First-principles data

Compound; System; Theory; Shortest Y–S bond length (central atom to ligand) [angstrom]; Largest Y–S separation between centre and ligand [angstrom]; Smallest sulfur–yttrium–sulfur angle [°]; Largest ∠S–Y–S [°]
gaseous Y(SH)3⁻; doublet, anion of: tris(sulfanyl)yttrium; ωB97X-D3(BJ); 2.590; 2.602; 110; 121